Task: estimate the LDA result for CaPtAsN (P4/nmm).
Answer: ΔEf -0.71 eV atom⁻¹